{"formula": "AlB2-type YB2", "xc": "WC", "mean density of states in a window of roughly ±0.4 eV centred on E_F [states/eV per atom]": 0.339}
{"formula": "hexagonal close-packed Li", "xc": "LAK", "mean density of states in a window of roughly ±0.4 eV centred on E_F [states/eV per atom]": 0.421}
{"formula": "cubic Ag3 Pd1", "sg": "Pm-3m", "xc": "DFT (LDA)", "mean density of states in a window of roughly ±0.4 eV centred on E_F [states/eV per atom]": 0.280, "alloy formation energy referenced to the Fm-3m phases of silver and palladium [meV per atom]": -47.06}
{"formula": "Ir", "xc": "PW91", "mean density of states in a window of roughly ±0.4 eV centred on E_F [states/eV per atom]": 0.996}
{"formula": "Au", "sg": "Fm-3m", "xc": "DFT-PBE", "mean density of states in a window of roughly ±0.4 eV centred on E_F [states/eV per atom]": 0.312}
{"formula": "cubic Ca3 Pb1", "sg": "Pm-3m", "xc": "WC", "remark": "doubtful", "mean density of states in a window of roughly ±0.4 eV centred on E_F [states/eV per atom]": 0.360}
{"formula": "rock-salt TiN", "sg": "Fm-3m", "xc": "DFT-PBEsol", "mean density of states in a window of roughly ±0.4 eV centred on E_F [states/eV per atom]": 0.398, "G_Hill [GPa]": 187.8, "Hill-averaged Young's modulus [GPa]": 466.0, "elastic stiffness coefficient c11 [GPa]": 606.4, "elastic stiffness coefficient c12 [GPa]": 146.5, "elastic stiffness coefficient c44 [GPa]": 163.9, "experimental value": "shear modulus = 192 GPa (cubic), Young's modulus = 343 GPa, C11 = 625 GPa (cubic), C12 = 171 GPa (cubic), C44 = 163 GPa (cubic)"}
{"formula": "MoWC2", "sg": "Pmc21", "case": "2 + 2 superlattice", "xc": "DFT (LDA)", "mean density of states in a window of roughly ±0.4 eV centred on E_F [states/eV per atom]": 0.191}
{"formula": "face-centered tetragonal In", "xc": "DFT (LDA)", "mean density of states in a window of roughly ±0.4 eV centred on E_F [states/eV per atom]": 0.410}
{"formula": "TaV", "sg": "Pm-3m", "xc": "DFT-PBEsol", "mean density of states in a window of roughly ±0.4 eV centred on E_F [states/eV per atom]": 1.525, "frequency of the highest optical mode at Γ in the computed cell [cm⁻¹]": 231.9, "alloy formation energy referenced to the Im-3m phases of vanadium and tantalum [meV per atom]": 24.73}
{"formula": "W", "xc": "DFT-PBEsol", "mean density of states in a window of roughly ±0.4 eV centred on E_F [states/eV per atom]": 0.496, "G_Hill [GPa]": 156.5, "Hill-averaged Young's modulus [GPa]": 404.7, "elastic stiffness coefficient c11 [GPa]": 546.2, "elastic stiffness coefficient c12 [GPa]": 215.2, "elastic stiffness coefficient c44 [GPa]": 150.8, "experimental value": "shear modulus = 160 GPa (isotropic-solid value), Young's modulus = 410 GPa (wire), C11 = 501 GPa (cubic, single crystal, 293 K), C12 = 199 GPa (single crystal, 298 K), C44 = 160.7 GPa (single crystal, 298 K)"}
{"formula": "bct Sn", "sg": "I4/mmm", "xc": "DFT-PBE", "mean density of states in a window of roughly ±0.4 eV centred on E_F [states/eV per atom]": 0.540}
{"formula": "cubic Nb3Sn", "xc": "DFT (r2SCAN)", "mean density of states in a window of roughly ±0.4 eV centred on E_F [states/eV per atom]": 1.123}
{"formula": "Pd", "xc": "rSCAN", "remark": "doubtful: the average over energy may be far from the value at the Fermi level itself, and can even change the other way", "mean density of states in a window of roughly ±0.4 eV centred on E_F [states/eV per atom]": 1.591}
{"formula": "hexagonal Be", "sg": "P6_3/mmc", "xc": "PW91", "remark": "doubtful", "mean density of states in a window of roughly ±0.4 eV centred on E_F [states/eV per atom]": 0.054}
{"formula": "Mg2Pb", "sg": "Fm-3m", "xc": "LAK", "mean density of states in a window of roughly ±0.4 eV centred on E_F [states/eV per atom]": 0.107}
{"formula": "B2 ScRu", "sg": "Pm-3m", "xc": "DFT-PBEsol", "mean density of states in a window of roughly ±0.4 eV centred on E_F [states/eV per atom]": 0.917, "G_Hill [GPa]": 57.72, "Hill-averaged Young's modulus [GPa]": 154.2, "elastic stiffness coefficient c11 [GPa]": 261.9, "elastic stiffness coefficient c12 [GPa]": 103.9, "elastic stiffness coefficient c44 [GPa]": 46.70, "experimental value": "Young's modulus = 155 GPa (B2)"}
{"formula": "rock-salt NbC", "xc": "DFT-PBEsol", "mean density of states in a window of roughly ±0.4 eV centred on E_F [states/eV per atom]": 0.359, "isotropically averaged Drude plasma energy [eV]": 7.566, "bulk resistivity × MFP, directional mean [10⁻¹⁶ Ω m²]": 7.102}
{"formula": "B2 RuTi", "xc": "RPBE", "mean density of states in a window of roughly ±0.4 eV centred on E_F [states/eV per atom]": 0.296}
{"formula": "Al", "sg": "Fm-3m", "xc": "DFT-PBEsol", "mean density of states in a window of roughly ±0.4 eV centred on E_F [states/eV per atom]": 0.418, "frequency of the highest optical mode at Γ in the computed cell [cm⁻¹]": 324.7}
{"formula": "aurostibite (AuSb2)", "case": "at 2 GPa", "xc": "DFT (LDA)", "mean density of states in a window of roughly ±0.4 eV centred on E_F [states/eV per atom]": 0.394}
{"formula": "orthorhombic Co4 Hf1 Si4 Zr1", "sg": "Cmmm", "xc": "vdW-DF-cx", "mean density of states in a window of roughly ±0.4 eV centred on E_F [states/eV per atom]": 0.564}
{"formula": "cubic Ir3 Pt1", "sg": "Pm-3m", "xc": "DFT-PBE", "mean density of states in a window of roughly ±0.4 eV centred on E_F [states/eV per atom]": 1.210}
{"formula": "beta-LiAl", "sg": "Fd-3m", "xc": "DFT (r2SCAN)", "mean density of states in a window of roughly ±0.4 eV centred on E_F [states/eV per atom]": 0.144, "isotropically averaged Drude plasma energy [eV]": 2.516, "bulk resistivity × MFP, directional mean [10⁻¹⁶ Ω m²]": 42.04}